DFT results

## InGa5Al2As8 [Cm, #8]
DFT-PBE results
mean distance from the As site to its 4 nearest neighbours: 2.513 Å

## Ga2AlAs3 [Cm]
DFT-PBE results
mean distance from the As site to its 4 nearest neighbours: 2.487 Å

## Ga3AlAs4 [Cm, #8]
DFT-PBEsol results
mean distance from the As site to its 4 nearest neighbours: 2.452 Å

## AsGaAl2N4 [Pm, #6]
DFT-PBEsol results
mean distance from the As site to its 4 nearest neighbours: 2.143 Å

## Ga5AlAs6 [Cm, #8]
DFT-PBE results
mean distance from the As site to its 4 nearest neighbours: 2.489 Å

## InGa2Al3As6 [Pm, #6]
DFT-PBEsol results
mean distance from the As site to its 4 nearest neighbours: 2.487 Å

## CdAsTe3 [C2/m, #12]
PBE+D3(BJ) results
mean distance from the As site to its 4 nearest neighbours: 2.572 Å

## InGa4AlAs6 [Cm, #8]
DFT-PBEsol results
mean distance from the As site to its 4 nearest neighbours: 2.486 Å

## InGaAlAs3 [Cm, #8]
DFT-PBE results
mean distance from the As site to its 4 nearest neighbours: 2.552 Å

## In2GaAl3As6 [Cm, #8]
DFT-PBE results
mean distance from the As site to its 4 nearest neighbours: 2.549 Å

## TaAsO [P21/c, #14]
DFT-PBEsol results
mean distance from the As site to its 4 nearest neighbours: 2.687 Å

## InGa2As3 [Cm]
DFT-PBE results
mean distance from the As site to its 4 nearest neighbours: 2.557 Å

## AlIn3As4 [Cm]
DFT-r2SCAN results
mean distance from the As site to its 4 nearest neighbours: 2.598 Å

## GaAlAs2 [P2/m, #10]
DFT-PBEsol results
mean distance from the As site to its 4 nearest neighbours: 2.470 Å

## Ga2Al2As3Sb [Pm]
DFT-r2SCAN results
mean distance from the As site to its 4 nearest neighbours: 2.475 Å

## Ga4Al3N4As3 [Cm, #8]
DFT-PBEsol results
mean distance from the As site to its 4 nearest neighbours: 2.392 Å